DFT results

a FrK2As(1 1 0) slab (Fm-3m, No. 225) (11.7 Å thin film) was studied in PET-MAD-S 1.6 (machine-learned potential), where its surface energy per unit area equals 0.14 J m⁻².
Within DFT (PBEsol), a Pt2Si3(10-10) slab (P63/mmc, No. 194) (13.5 Å thin film) is found to have a surface energy per unit area of 1.99 J m⁻².
Within DFT (PBEsol), a rh-In2O3(11-20) slab (11.0 Å thin film) is found to have a surface energy per unit area of 1.37 J m⁻².
a Pt3Ga(1 0 1) slab (I4/mcm, No. 140) (11.2 Å thin film) was studied in rev-vdW-DF2 (remark: doubtful: it includes the strain energy of another functional's geometry), where its surface energy per unit area equals 1.80 J m⁻².